First-principles data

Bi1 Cs1 O5 Sr2 (space group Immm)
functional: WC
average volume per atom: 17.7 Å³ per atom

Al2 Cu1 Ti3 (space group P2/m)
functional: MACE-MPA-0 (machine-learned potential)
formation energy: -0.28 eV per atom

Pd2GeSi (space group P4mm), (110) surface, 19.3 Å film
functional: HISS
remark: doubtful: it includes the strain energy of another functional's geometry
surface formation energy: 0.73 J/m²

Bi2 Sb1 Te1 (space group R-3m)
functional: HISS
computed energy band gap: 0.00 eV

S4 Se1 Te1 W3 (space group Cm)
functional: GFN1-xTB (tight binding)
remark: doubtful: it relaxed to a cell whose proportions differ from the given one's by over 8%
harmonic mean of the directional hole effective masses: 0.805 m_e
highest zone-center phonon frequency of the computed cell: 419.1 cm⁻¹
formation energy referenced to the Cm phases of W3S5Te and W3Se5Te: -11.43 meV per atom

Ir3Ni (space group Pmmm), neutral Ni-on-Ir antisite (next to 10 Ir and 2 Ni), 32-atom cell, Ir-rich
functional: r2SCAN+SOC
remark: doubtful: it includes the strain energy of another functional's geometry
formation enthalpy: 0.22 eV

Ca2 S4 Sn1(100) (space group Pbam), d_slab = 10.6 Å
functional: r2SCAN
electron affinity (EA): 4.63 eV

Ti4MnRh3 (space group P4/mmm), (110) surface, 10.5 Å film
functional: mBEEF
remark: doubtful: it includes the strain energy of another functional's geometry
surface formation energy: 2.14 J/m²